Calculated properties

We ran WC on Ca3GaO (#221) ((001) plane strained biaxially by +1.6%, remaining dimensions unchanged) and found that its density of states within about 0.2 eV of the Fermi energy is 0.717 states/eV per atom.

When PbTe2 (#140) (+2.25% [110]/[001] shear strain) is calculated with LDA, the density of states within about 0.2 eV of the Fermi energy is 0.145 states/eV per atom, the strain energy is 1.001 meV per atom and the shear stress component is 0.479 GPa.

We ran r2SCAN+D3(BJ)-ATM on β-Sn ((100) plane strained biaxially by +2.4%, remaining dimensions unchanged) and found that its density of states within about 0.2 eV of the Fermi energy is 0.455 states/eV per atom, its ⟨v_F⟩ is 12.94 10⁵ m/s, its orientationally averaged unscreened plasma frequency is 8.859 eV, its bulk resistivity × MFP, directional mean is 8.835 10⁻¹⁶ Ω m², its strain energy is 10.89 meV per atom and its average of the two in-plane principal stresses (tension taken as positive) is 2.558 GPa.

When Ca2Cu3 (#164) is calculated with HSE, the density of states within about 0.2 eV of the Fermi energy is 0.423 states/eV per atom.

When AsGa3InSb3 (#8) (P = 1.5 GPa) is calculated with optB88-vdW, the density of states within about 0.2 eV of the Fermi energy is 0.395 states/eV per atom.

We ran r²SCAN on Cu2InY (#225) (using the HfCu2In cell parameters) and found that its density of states within about 0.2 eV of the Fermi energy is 0.286 states/eV per atom, its ⟨v_F⟩ is 7.303 10⁵ m/s, its orientationally averaged unscreened plasma frequency is 5.131 eV and its bulk resistivity × MFP, directional mean is 14.23 10⁻¹⁶ Ω m².

When CV2 (#162) is calculated with rSCAN, the density of states within about 0.2 eV of the Fermi energy is 0.486 states/eV per atom.

We ran WC on SrPtAl2 (R3m) and found that its density of states within about 0.2 eV of the Fermi energy is 0.521 states/eV per atom and its ⟨v_F⟩ is 5.157 10⁵ m/s.

We ran HSE on MgZr2N (R3m) and found that its density of states within about 0.2 eV of the Fermi energy is 0.446 states/eV per atom and its ⟨v_F⟩ is 4.193 10⁵ m/s.

When NPTi2 (#194) is calculated with r²SCAN, the density of states within about 0.2 eV of the Fermi energy is 0.254 states/eV per atom.

We ran LDA on AgRu2W (#63) (using the WRu2Ir cell parameters) and found that its density of states within about 0.2 eV of the Fermi energy is 0.925 states/eV per atom.

When Al2IrY (#63) is calculated with GGA-PBEsol, the density of states within about 0.2 eV of the Fermi energy is 0.635 states/eV per atom, the arithmetic mean of the Voigt and Reuss shear moduli is 45.74 GPa, the Young's modulus (Voigt–Reuss–Hill average) is 119.7 GPa, the isotropic Poisson ratio (VRH) is 0.309, the longitudinal wave speed c_L in a polycrystal is 4.698 km s⁻¹ and the v_t (polycrystal) is 2.472 km s⁻¹.

We ran r²SCAN on Co2ZnZr (#225) and found that its density of states within about 0.2 eV of the Fermi energy is 0.242 states/eV per atom and its ⟨v_F⟩ is 3.344 10⁵ m/s.

We ran r²SCAN on Au7V (#225) (using the VRh7 cell parameters) and found that its density of states within about 0.2 eV of the Fermi energy is 0.486 states/eV per atom, its spin polarization P close to the Fermi level is 45.75 % and its largest local magnetic moment (spin contribution) is 2.678 μB.

When MoSSe3V (#156) (using the NbMoSSe3 cell parameters) is calculated with r2SCAN+D3(BJ), the density of states within about 0.2 eV of the Fermi energy is 0.110 states/eV per atom, the spin polarization P close to the Fermi level is -10.50 % and the largest local magnetic moment (spin contribution) is 1.119 μB.

When GaGe2Bi (I-42d) is calculated with HSE, the density of states within about 0.2 eV of the Fermi energy is 0.032 states/eV per atom.

We ran HSE on AgBa2O4 (#139) and found that its density of states within about 0.2 eV of the Fermi energy is 0.065 states/eV per atom, its arithmetic mean of the Voigt and Reuss shear moduli is 50.55 GPa, its Young's modulus (Voigt–Reuss–Hill average) is 129.6 GPa, its elastic modulus C11 is 190.9 GPa, its elastic modulus C12 is 51.48 GPa and its elastic modulus C13 is 56.36 GPa.

We ran LDA on Ga3AlN2Sb2 (Pmm2) and found that its density of states within about 0.2 eV of the Fermi energy is 0.296 states/eV per atom.

When C2GeSi5 (#38) (P = 1.5 GPa) is calculated with r²SCAN, the density of states within about 0.2 eV of the Fermi energy is 0.068 states/eV per atom.

We ran vdW-DF on Ag2Al2Cu3 (#12) (-3% [001] uniaxial strain) and found that its density of states within about 0.2 eV of the Fermi energy is 0.270 states/eV per atom, its strain energy is 1.003 meV per atom and its uniaxial stress σ (positive in tension) is -0.511 GPa.

We ran revTPSS on Ag2CdPbS2Se2 (Fmm2) and found that its density of states within about 0.2 eV of the Fermi energy is 0.126 states/eV per atom.

When AlNbRu (#63) is calculated with GGA-PBEsol, the density of states within about 0.2 eV of the Fermi energy is 0.478 states/eV per atom, the arithmetic mean of the Voigt and Reuss shear moduli is 82.01 GPa, the Young's modulus (Voigt–Reuss–Hill average) is 217.0 GPa, the orientationally averaged unscreened plasma frequency is 3.934 eV, the bulk resistivity × MFP, directional mean is 14.80 10⁻¹⁶ Ω m² and the isotropic Poisson ratio (VRH) is 0.323.

We ran HISS on C3GeSnTi3 (#38) and found that its density of states within about 0.2 eV of the Fermi energy is 0.270 states/eV per atom.

When Cu2AuIn2 (P3m1) is calculated with SCAN, the density of states within about 0.2 eV of the Fermi energy is 0.246 states/eV per atom.

We ran r2SCAN+SOC on MoNb5 (#65) and found that its density of states within about 0.2 eV of the Fermi energy is 1.223 states/eV per atom.

We ran r²SCAN on WC-type SeZr (#187) and found that its density of states within about 0.2 eV of the Fermi energy is 0.091 states/eV per atom.

We ran HSE on Al2CuTi3 (#10) and found that its density of states within about 0.2 eV of the Fermi energy is 0.635 states/eV per atom.

We ran HSE on V4NiGa (Cmmm) (on the lattice of V4AuGa) and found that its density of states within about 0.2 eV of the Fermi energy is 0.861 states/eV per atom.

When Ag4PdSr (#216) is calculated with r²SCAN, the density of states within about 0.2 eV of the Fermi energy is 0.227 states/eV per atom, the orientationally averaged unscreened plasma frequency is 4.915 eV and the bulk resistivity × MFP, directional mean is 17.80 10⁻¹⁶ Ω m².

When Au2Cu4Pt (#139) is calculated with rMS-RPBEl, the density of states within about 0.2 eV of the Fermi energy is 0.333 states/eV per atom.

We ran rVV10 on TiTaNi2Si2 (Amm2) and found that its density of states within about 0.2 eV of the Fermi energy is 0.647 states/eV per atom.

When Ca2NiPt3 (#166) is calculated with HSE, the density of states within about 0.2 eV of the Fermi energy is 0.620 states/eV per atom, the arithmetic mean of the Voigt and Reuss shear moduli is 56.82 GPa, the Young's modulus (Voigt–Reuss–Hill average) is 148.8 GPa, the elastic modulus C11 is 229.8 GPa, the elastic modulus C12 is 103.0 GPa and the elastic modulus C13 is 76.96 GPa.